* Sc-Au-Ga compound Sc4AuGa3 (Pmm2, no. 25): DFT (r2SCAN) shear modulus 39.8 GPa, Young's modulus 103 GPa, Poisson ratio 0.30, density 6.16 g/cm³, hydrostatic bulk modulus 80.9 GPa, universal anisotropy index 4.3
* K2Sb2TeSe3 (P1, no. 1): r2SCAN+rVV10 band centre from the valence band top (filled shells, Te 5s) -10.21 eV, electrons per atom (filled shells, Te 5p) 4.6, band centre from the valence band top (filled shells, Te 5p) -1.53 eV, electrons per atom (filled shells, Se 4p) 4.7, band centre from the valence band top (filled shells, Se 4p) -1.90 eV
* Ba-Au-Al compound Ba3Au4Al4 (Cmcm, no. 63): DFT (r2SCAN) states at the Fermi level per eV per atom of its element (Ba 5d) 0.58, states at the Fermi level per eV per atom of its element (Au 5d) 0.063, states at the Fermi level per eV per atom of its element (Al 3p) 0.49
* TiFeRuSi (F-43m): DFT (r2SCAN) electrons per atom (filled shells, Si 3p) 2.9, band centre from the valence band top (filled shells, Si 3p) -4.63 eV
* Y2Ir5InSi2 (P4/mbm): DFT (r2SCAN) unscreened plasma energy of free electrons 3.96 eV, least unscreened plasma energy over polarisations 1.86 eV, lowest plasmon 18.54 eV, sunlight absorbed by an opaque piece 43 %, daylight through a 10 nm film 29 %, width of hyperbolic range 0.00 eV
* V-Mn-Ru compound V3Mn2Ru (P4/mmm, no. 123): DFT (r2SCAN) site moments (Mn) 2.79 μB, site moments (Ru) 0.52 μB
* rubidium cobalt plutonium oxide Rb2CoPu3O12 (P-1, no. 2): r2SCAN+U field gradient Vzz (Rb) -4.20 ×10²¹ V/m², field gradient's asymmetry (Rb) 0.18, quadrupole coupling size (Rb) 13.6 MHz, highest NQR line (Rb) 6.81 MHz, field gradient Vzz (Co) 4.46 ×10²¹ V/m², field gradient's asymmetry (Co) 0.58
* NiS6F2 (C2/m, no. 12): r2SCAN+SOC r2SCAN gap with the coupling 1.16 eV
* V-Co-Ir compound V2CoIr (P4/mmm, no. 123): DFT (r2SCAN) interband ε2 (3 eV) 25, interband ε2 (5 eV) 8.6
* sodium neodymium gallium sulfide NaNdGa4S8 (Fddd, no. 70): DFT (r2SCAN) electron density of states mass 0.73 m_e, effective density of conduction states at 300 K 1.6e+19 per cm³, distance to the next conduction band 0.50 eV, hole mass 1.4 m_e, hole density of states mass 2.5 m_e, effective density of valence states at 300 K 1e+20 per cm³
* C18H32Cl2N12O4Zn (P-1, no. 2): r2SCAN+rVV10 field gradient Vzz (Zn) 1.03 ×10²¹ V/m², field gradient's asymmetry (Zn) 0.36, quadrupole coupling size (Zn) 3.05 MHz, highest NQR line (Zn) 0.894 MHz, field gradient Vzz (Cl) 1.85 ×10²¹ V/m², field gradient's asymmetry (Cl) 0.19
* Sc-Co-Pd-Sn compound ScCoPdSn (F-43m, no. 216): DFT (r2SCAN) volume 16.6 Å³/atom
* V-Fe-Ru compound V5Fe4Ru (P4/mmm, no. 123): DFT (r2SCAN) states at the Fermi level per eV per atom of its element (V 3d) 1.25, states at the Fermi level per eV per atom of its element (Fe 3d) 0.52, states at the Fermi level per eV per atom of its element (Ru 4d) 0.56
* manganese zinc tin carbide Mn4ZnSnC2 (P-6m2, no. 187): DFT (r2SCAN) mean Bader charge (Mn) 0.87 e, mean Bader charge (Zn) -0.27 e, mean Bader charge (Sn) -0.34 e, mean Bader charge (C) -1.42 e
* La3PtNTe (P2_1/m, no. 11): r2SCAN+rVV10 wavelength (dip in reflectance) 670 nm, reflectance (dip in reflectance) 20 %
* Nb-V-Mo compound Nb2V2Mo3 (C2/m, no. 12): DFT (r2SCAN) nearest neighbours (V–V) 2.53 Å, nearest neighbours (Mo–Mo) 2.64 Å, nearest neighbours (Nb–Mo) 2.68 Å